First-principles data

Formula; Space group; Method; Remark; ΔHf [eV atom⁻¹]
PdPt3Fe4; C2/m; PET-OMat-S (machine-learned potential); -; -0.19
CrV4Se4; I4/m; r2SCAN; -; -0.68
Sn13C; I-4m2; PET-OMat-S (machine-learned potential); -; 0.25
Pb7Sn2; P-31m; LDA; doubtful: it includes the strain energy of another functional's geometry; 0.01
InScS3; Cmc2_1; optB88-vdW; doubtful: it includes the strain energy of another functional's geometry; -1.46
Ga3As2Se; P-3m1; r2SCAN; -; -0.20
Ru2CoSi; F-43m; r2SCAN; -; -0.06
PtMo2Si2; C2/m; PBEsol; -; -0.36
Pt3V2S6Se4; P3m1; rev-vdW-DF2; -; -0.56
Cr4BC; P4/mbm; optB86b-vdW; doubtful: it includes the strain energy of another functional's geometry; -0.21
SnGdO; P4/nmm; PBEsol; -; -2.25
HgK2GeSe4; I-42m; r2SCAN; -; -0.83